Computed values

HSE predicts that PbHfGeO5 (space group C2/c) has a theoretical least direct gap of 4.52 eV, a theoretical band gap with spin-orbit coupling of 4.04 eV and a theoretical least direct gap with spin-orbit coupling of 4.23 eV.

HSE gives FeTc2F8 (space group P-1) a theoretical least direct gap of 2.15 eV.